Task: estimate the r2SCAN meta-GGA result for La2Co5AlB2 [P4/mbm].
Answer: shortest Co–B bond length 2.12 Å, shortest La–B bond length 2.73 Å and shortest Co–Al bond length 2.76 Å

Q: What does r2SCAN meta-GGA give for Sc2HfGa6 [P6/mmm]?
A: The Ga–Ga nearest-neighbor distance is 2.46 Å, the shortest Hf–Ga bond length is 2.96 Å and the shortest Sc–Ga bond length is 2.96 Å.

Task: estimate the r2SCAN meta-GGA result for Ag5SeF2 [Cm].
Answer: shortest Ag–F bond length 2.34 Å and shortest Ag–Se bond length 2.74 Å

Q: What does r2SCAN meta-GGA give for Au2SnBi [R-3m]?
A: The shortest Au–Sn bond length is 2.82 Å and the shortest Au–Bi bond length is 2.96 Å.

Q: What does r2SCAN meta-GGA give for TaSnSb [Fddd]?
A: The Ta–Ta nearest-neighbor distance is 2.83 Å, the shortest Ta–Sn bond length is 2.88 Å and the Sb–Sb nearest-neighbor distance is 2.90 Å.

Task: estimate the r2SCAN meta-GGA result for CaPtH6 [R-3m].
Answer: shortest Pt–H bond length 1.63 Å and shortest Ca–H bond length 2.56 Å

Q: What does r2SCAN meta-GGA give for RhCu3Al4 [P4/mmm]?
A: The shortest Cu–Al bond length is 2.55 Å and the shortest Rh–Al bond length is 2.56 Å.

Task: estimate the r2SCAN+U result for CaCuF4 [I41/a].
Answer: shortest Cu–F bond length 1.90 Å and shortest Ca–F bond length 2.29 Å